- monoclinic Lu₆O₃N₂ in C2/m: r2SCAN mean distance between the lutetium site and the 5 closest atoms 2.345 angstrom
- monoclinic Ba₂Lu₂O₅ in C2/m: r2SCAN mean distance between the lutetium site and the 5 closest atoms 2.181 angstrom
- monoclinic Lu₂ZnPtO₆ in C2/m: HSE06 mean distance between the lutetium site and the 5 closest atoms 2.233 angstrom
- monoclinic Lu₂NiZnO₆ in C2/m: PBEsol mean distance between the lutetium site and the 5 closest atoms 2.227 angstrom